DFT results

C15 ZrMo$_2$ (Fd-3m), Mn$_{\mathrm{Mo}}$, 1/16 substitution | PBEsol | energy of substitution 0.09 eV
(11-20) ordered In$_{0.2}$Ga$_{0.2}$Al$_{0.6}$As surface (R3m), d$_{slab}$ = 8.2 Å | PW91 | electron affinity χ 3.94 eV
ordered Al$_{0.5}$In$_{0.5}$GaS$_3$ (R3), Ge$_{\mathrm{Ga}}$ (site 1 of 2), 1/6 substitution | LDA (remark: doubtful) | total spin moment per cell 0.000 μ_B | maximum site-projected spin moment 0.000 μ_B
InSbSeTe2 (R3m), sheet, 2 layers | PBE+D3(BJ) | electron affinity χ 4.93 eV
Al2NP (P3m1), (11-20) surface, 7.0 Å film | HSE06 | calculated minimum vertical band gap 2.395 eV
Ni2GeSi (P21/m), (010) surface, 5.1 Å film | PBE | surface energy per unit area 1.55 J m⁻²
HfMoN$_2$ (P-6) | PBE | formation energy per atom -1.05 eV atom⁻¹
(100) GeTiO$_4$ surface (Cmmm), d$_{slab}$ = 9.7 Å | LDA (remark: doubtful: it includes the strain energy of another functional's geometry) | surface energy per unit area 0.94 J m⁻²
ordered Sn$_{0.25}$Si$_{0.25}$Ge$_{0.5}$ (Fmm2) | PBEsol | average volume per atom 20.2 Å³ per atom
ordered CrP$_{0.5}$As$_{0.5}$ (Pmn2$_1$) | PET-OMat-S (machine-learned potential) | lowest zone-centre optic mode frequency (negative when imaginary) 146.7 cm^-1
ordered W$_{0.25}$Mo$_{0.75}$Se$_{0.75}$S$_{0.75}$Te$_{0.5}$ (Pm), neutral S$_{\mathrm{Se}}$ (site 3 of 3), 24-atom host supercell, chemical potentials taken from the elemental phases | MACE-MPA-0+D3(BJ) (machine-learned potential) | formation energy E$_f$ -0.37 eV
In$_4$B$_2$P$_3$As$_3$ (Cm) | r2SCAN+D4 | calculated band-gap energy 0.25 eV